Simulation summary

- non-crystalline InGaZnO4, Ga atom (bonded to 4 O; 3.44 Å from the defect) at an O vacancy (charge +2; the missing O was bonded to 1 In, 1 Ga and 2 Zn; nearest metals Zn at 1.9 Å, Ga at 2.4 Å, Zn at 2.5 Å, In at 2.6 Å and Ga at 3.4 Å): LAK on r²SCAN geometries (remark: such values missed their lab check; a learned potential made the glass; includes a lasting rearrangement of the glass) C_Q(⁷¹Ga) 11.8 MHz